Computed values

1. MgPbO2 (space group P4mm), free-standing 2D crystal, 1-layer-thick film: DFT-LDA (remark: doubtful: it includes the strain energy of another functional's geometry) formation energy per atom -1.91 eV/atom
2. δ′-dititanium nitride (0 0 1) surface, d_slab = 11.0 Å: SevenNet-l3i5 (machine-learned potential) specific surface energy 1.61 J/m^2
3. orthorhombic indium monosulfide (0 0 1) surface (space group Pnnm), d_slab = 5.9 Å: hybrid DFT (HSE06) calculated bandgap energy 1.29 eV; vs measured: bulk InS (orthorhombic, Pnnm): band gap = 1.9 eV
4. GeO2 (germanium dioxide), (0001)-oriented slab, with a thickness of about 10 Å: r²SCAN+D3(BJ) ionization energy 8.70 eV
5. 2H-WSSe (space group P63mc), sheet, 1 layer: PET-OMAD-S (machine-learned potential) (remark: doubtful: it includes the strain energy of another functional's geometry) formation energy per atom -0.73 eV/atom
6. Sr2CuO3 (distrontium cuprate) (space group Immm), (0 0 1)-oriented surface, d_slab = 12.5 Å: optB86b-vdW workfunction 2.41 eV
7. Cs2Os4O11N (space group C2), middle one of the dopant pairs: DFT (r2SCAN) lattice parameter a 10.14 angstrom, lattice parameter b 10.16 angstrom, unit cell dimension c 10.15 angstrom, shortest N–N distance 3.311 angstrom
8. Sn2S3Te (space group Ima2), In substituting for Sn (next to 4 S and 2 Te), 1 in 8: revTPSS (remark: doubtful: it includes the strain energy of another functional's geometry) ΔE_sub -0.03 eV
9. Na4MgTe2BrCl (space group I4mm): DFT (PBE) V/N 27.4 Å^3/atom
10. Pt3SSe5 (space group P3m1), In-for-Pt substitution (InPt) (site 2 of 3), on 1 of 12 sublattice sites: rev-vdW-DF2 lattice parameter a 3.769 angstrom, unit cell dimension c 14.94 angstrom, average distance from the dopant site to its 6 nearest neighbors 2.675 angstrom, relative variation of the volume per atom 1.302 %
11. ordered Hf0.5Zr0.5N (space group P3m1), Ta-for-Zr substitution (TaZr) (site 3 of 4), 25% Ta substitution: DFT (PBEsol) mean density of states in a window of roughly ±0.4 eV centred on EF 0.250 states/eV per atom
12. anticotunnite sodium sulfide (0 0 1) surface, d_slab = 8.3 Å: DFT (PBEsol) specific surface energy 0.39 J/m^2
13. GaAlAsSb (space group Pm), neutral As-on-Sb antisite (site 3 of 4), 32-atom cell: DFT (PBEsol) average outward relaxation of the first-neighbor shell around the defect -0.117 angstrom, maximum host-atom displacement Δr_max 0.172 angstrom
14. Y2O3 (yttrium oxide) (space group R-3c), (0001)-oriented surface, d_slab = 12.7 Å: DFT (PBE) average distance from each atom to its closest neighbor 2.190 angstrom, z_max − z_min of the slab's atomic positions 11.27 angstrom, shortest interatomic distance 2.067 angstrom
15. WN (space group P63mc), (10-10) surface, 7.5 Å film: DFT (PBEsol) specific surface energy 1.62 J/m^2
16. ordered VCl1.5Br1.5, free-standing 2D crystal: LDA+U (remark: doubtful: the cells may differ in a second way, such as a distortion that only some of them made, so their differences needn't come from the stated change) workfunction 6.31 eV
17. PdNiGe (0 0 1) surface (space group P4/nmm), d_slab = 12.4 Å: DFT (PBE) (remark: doubtful: it includes the strain energy of another functional's geometry) specific surface energy 1.00 J/m^2
18. Na2TaNbO6 (space group P4/m): DFT (PBE) V/N 12.2 Å^3/atom
19. MgO (space group Fm-3m), (001) surface, 6.3 Å film: WC calculated bandgap energy 3.69 eV; vs measured: bulk MgO (magnesia, Fm-3m): band gap = 7.8 eV
20. tetragonal rutile vanadium dioxide: DFT-LDA mean density of states in a window of roughly ±0.2 eV centred on EF 0.541 states/eV per atom, DOS spin polarization near EF 84.53 %, maximum spin magnetic moment on a single atom 1.107 μ_B
21. ordered Ta0.5Nb0.5N (11-20) surface (space group P-6m2), d_slab = 4.4 Å: DFT-LDA workfunction 3.94 eV
22. rhombohedral indium monoselenide, free-standing 2D crystal, N = 3 layers: DFT-LDA calculated Eg (direct) 0.696 eV; vs measured: bulk InSe (rhombohedral, R3m): smallest direct gap = 1.35 eV
23. ordered Sn0.5Si0.5O2 (0 1 0) surface (space group P2_1/c), d_slab = 6.8 Å: DFT (PBEsol) average distance from each atom to its closest neighbor 1.781 angstrom, z_max − z_min of the slab's atomic positions 6.466 angstrom, shortest interatomic distance 1.676 angstrom
24. TaWMoP3 (space group Amm2), neutral P vacancy (next to 2 Mo and 4 Ta), 30-atom cell: DFT-LDA mean density of states in a window of roughly ±0.4 eV centred on EF 0.455 states/eV per atom